Simulation summary

DFT-PBEsol run on CoIn3 (space group P42/mnm, tetragonal), +0.75% axial strain in the [110] direction finished: energy relative to the unstrained cell = 0.431 meV/atom, uniaxial stress, positive in tension = 0.923 GPa
DFT-r2SCAN run on ordered In0.5Ga0.375Al0.125As (space group P-4m2, tetragonal), -3% axial strain in the [110] direction finished: energy relative to the unstrained cell = 4.604 meV/atom, uniaxial stress, positive in tension = -1.848 GPa
PET-OMat-S+D3(BJ) (machine-learned potential) run on C6HF5O (space group Cc, monoclinic), ε = -3% along [100], all other strain components zero finished: energy relative to the unstrained cell = 0.727 meV/atom, uniaxial stress, positive in tension = -0.705 GPa
SevenNet-0 (machine-learned potential) run on PtHgF6 (space group R-3, rhombohedral), ε = +1.6% along [0001], all other strain components zero finished: energy relative to the unstrained cell = 0.580 meV/atom, uniaxial stress, positive in tension = 0.770 GPa
DFT-PBEsol run on HgGa4As4S (space group R3m, rhombohedral), -1.2% (10-10) biaxial strain finished: energy relative to the unstrained cell = 3.077 meV/atom, mean in-plane stress, positive in tension = -1.692 GPa
PET-OMAD-S (machine-learned potential) run on WIrO4 (space group Cmmm, orthorhombic), +0.5% (100) biaxial strain finished: energy relative to the unstrained cell = 0.993 meV/atom, mean in-plane stress, positive in tension = 2.804 GPa
DFT-PBEsol run on SnGe2C3Si2 (space group P1, triclinic), -1.2% (001) biaxial strain finished: energy relative to the unstrained cell = 3.398 meV/atom, mean in-plane stress, positive in tension = -3.113 GPa
PET-OMat-S (machine-learned potential) run on ReSTe (space group F-43m, cubic), biaxially strained by +3% in the (111) plane, cell otherwise fixed finished: energy relative to the unstrained cell = 20.43 meV/atom, mean in-plane stress, positive in tension = 4.737 GPa
DFT-r2SCAN run on MoCo4Al5 (space group P4/mmm, tetragonal), +2.4% (001) biaxial strain (remark: doubtful) finished: energy relative to the unstrained cell = 13.86 meV/atom
MACE-MPA-0 (machine-learned potential) run on AgPSe (space group Pnma, orthorhombic), -0.8% (001) biaxial strain finished: energy relative to the unstrained cell = 0.430 meV/atom, mean in-plane stress, positive in tension = -0.382 GPa
rigid-ion Morse (force field) run on Mg4Zn3O7 (space group R-3m, rhombohedral), -1% (0001) biaxial strain finished: energy relative to the unstrained cell = 2.181 meV/atom, mean in-plane stress, positive in tension = -3.817 GPa
DFT-r2SCAN run on Li2SnF6 (space group P321, trigonal), biaxially strained by +2% in the (10-10) plane, cell otherwise fixed finished: energy relative to the unstrained cell = 2.670 meV/atom, mean in-plane stress, positive in tension = 1.762 GPa
MACE-MPA-0 (machine-learned potential) run on scheelite LuVO4, -1.2% (110) biaxial strain finished: energy relative to the unstrained cell = 1.826 meV/atom, mean in-plane stress, positive in tension = -2.037 GPa
PET-MAD-S 1.6 (machine-learned potential) run on C4H7I2NS2 (space group Cc, monoclinic), ε = +2.4% along [010], all other strain components zero finished: energy relative to the unstrained cell = 0.288 meV/atom, uniaxial stress, positive in tension = 0.240 GPa
PET-MAD-S 1.6 (machine-learned potential) run on GeSi5 (space group P3m1, trigonal), -2.4% axial strain in the [11-20] direction finished: energy relative to the unstrained cell = 5.431 meV/atom, uniaxial stress, positive in tension = -3.601 GPa
PET-OMat-S+D3(BJ) (machine-learned potential) run on SnSSe (space group P63mc), +3% biaxial strain in the (0001) plane finished: energy relative to the unstrained cell = 16.25 meV/atom, mean in-plane stress, positive in tension = 3.242 GPa
optPBE-vdW run on ordered Ba0.75Sr0.25CuO2 (space group Cm, monoclinic), biaxially strained by +3% in the (010) plane, cell otherwise fixed (remark: doubtful) finished: energy relative to the unstrained cell = 16.08 meV/atom
Stillinger-Weber (force field) run on ordered Cd0.4Zn0.6S0.6Se0.4 (space group R3m, rhombohedral), +1.6% axial strain in the [0001] direction finished: energy relative to the unstrained cell = 2.095 meV/atom, uniaxial stress, positive in tension = 1.807 GPa
SevenNet-l3i5 (machine-learned potential) run on Ni5In3 (space group Cmmm, orthorhombic), -0.8% (010) biaxial strain finished: energy relative to the unstrained cell = 0.867 meV/atom, mean in-plane stress, positive in tension = -1.213 GPa
r2SCAN+rVV10 run on SbOBr (space group P4/nmm, tetragonal), +4.5% (001) biaxial strain finished: energy relative to the unstrained cell = 37.79 meV/atom, mean in-plane stress, positive in tension = 6.489 GPa
DFT-r2SCAN run on In2Al2BP5 (space group Cm), +1.2% biaxial strain in the (010) plane finished: energy relative to the unstrained cell = 3.429 meV/atom, mean in-plane stress, positive in tension = 2.296 GPa
MACE-MPA-0 (machine-learned potential) run on Co3CuNi4 (space group Cm, monoclinic), +3% (001) biaxial strain finished: energy relative to the unstrained cell = 22.85 meV/atom, mean in-plane stress, positive in tension = 10.37 GPa
MACE-MPA-0 (machine-learned potential) run on NbW (space group Amm2, orthorhombic), -0.8% axial strain in the [001] direction finished: energy relative to the unstrained cell = 0.634 meV/atom, uniaxial stress, positive in tension = -1.462 GPa
GFN1-xTB (tight binding) run on cubic InN, [110], [001] shear strain component = +6.75% finished: energy relative to the unstrained cell = 8.703 meV/atom, shear stress = 2.415 GPa
GFN1-xTB (tight binding) run on FeSi-type CoSi, +1% axial strain in the [111] direction finished: energy relative to the unstrained cell = 0.638 meV/atom, uniaxial stress, positive in tension = 1.742 GPa
DFT-PBEsol run on Sc2Ru3Co (space group R-3m, rhombohedral), +1% axial strain in the [0001] direction finished: energy relative to the unstrained cell = 1.082 meV/atom, uniaxial stress, positive in tension = 2.375 GPa
GFN1-xTB (tight binding) run on CoPtNi6Si8 (space group Pm), -3% biaxial strain in the (001) plane, other dimensions held (remark: doubtful: it relaxed to a cell whose proportions differ from the given one's by over 8%) finished: energy relative to the unstrained cell = 16.37 meV/atom, mean in-plane stress, positive in tension = -7.215 GPa
PET-OMAD-S+D3(BJ) (machine-learned potential) run on InGa2TeSe2 (space group P3m1), +2% biaxial strain in the (0001) plane finished: energy relative to the unstrained cell = 5.767 meV/atom, mean in-plane stress, positive in tension = 1.713 GPa
SCAN run on Mg2ZrPbO6 (space group R3), +1% biaxial strain in the (0001) plane finished: energy relative to the unstrained cell = 2.209 meV/atom, mean in-plane stress, positive in tension = 3.203 GPa
rVV10 run on SiBi4Se7 (space group P-3m1), -4.5% biaxial strain in the (0001) plane, other dimensions held finished: energy relative to the unstrained cell = 42.76 meV/atom, mean in-plane stress, positive in tension = -5.868 GPa
DFT (LDA) run on CdClI (space group P21/m, monoclinic), +1.2% axial strain in the [001] direction (remark: doubtful: it relaxed to a cell whose proportions differ from the given one's by over 8%) finished: energy relative to the unstrained cell = 0.547 meV/atom, uniaxial stress, positive in tension = 0.546 GPa
rigid-ion Morse (force field) run on ordered Ba0.5Ca0.5TiO3 (space group Pmm2, orthorhombic), +2.4% (100) biaxial strain (remark: doubtful) finished: energy relative to the unstrained cell = 10.22 meV/atom, mean in-plane stress, positive in tension = 5.439 GPa